DFT results

intermetallic Sc₂RuBi (space group #123) was studied in r2SCAN, where its E_form equals -0.58 eV/atom.
intermetallic HfFeIrGa (space group #216) was studied in r2SCAN, where its E_form equals -0.54 eV/atom.
Within r2SCAN, Ba4MnPa3O12 (space group Im-3m) is found to have an E_form of -3.35 eV/atom.
Within r2SCAN, barium gold hydride (BaAuH₂) (space group #14) is found to have an E_form of -0.54 eV/atom.